DFT results

According to r²SCAN, TiZr4C5 (C2/m, No. 12) has a bulk modulus of 232 GPa. At the r²SCAN level, AlGa3Ni4 (Im-3m, No. 229) shows a bulk modulus of 178 GPa. At the r²SCAN+rVV10 level, Nb2O2F3 (C2/c) shows a bulk modulus of 109 GPa. At the r²SCAN level, HfErN2 (I41/amd, No. 141) shows a bulk modulus of 233 GPa.